r2SCAN+rVV10 gives an O atom (in Cl3HfMgO; bonded to Hf and Mg) of the adsorbed product of the step Mg-O-H* + HfCl4 → Mg-O-HfCl3* + HCl (earlier: MgCp2 binds at O-H and loses Cp as CpH, then H2O replaces the grafted group's Cp with OH, releasing CpH) on hydroxylated α-cristobalite SiO$_2$(101) (single silanols, 4.9 OH/nm²) (adsorbate coverage of 0.61 per nm²) (remark: the product may have lower forms) a length of the O–Hf bond of 1.82 Å, a length of the O–Mg bond of 1.90 Å and a height h above the top non-H atom of the adsorbate-free slab of 1.8 Å.

r2SCAN+rVV10 predicts that a surface O atom (bonded to Hf, and to Ta of the adsorbate; 0.1 Å above the adsorbate-free surface's top heavy atom) beside reacted Ta(NMe2)5 (turned into C10H31N5Ta (with H from the slab, on Hf and O)) on OH-terminated m-HfO$_2$($\bar{1}$11) (terminal OH: 2.3 nm⁻², bridging OH: 2.3 nm⁻²) (adsorbate coverage of 0.76 per nm²) (remark: other products may be lower) has a length of the O–Hf bond of 2.00 Å and an O(surface)-Ta(adsorbate) bond distance of 1.93 Å.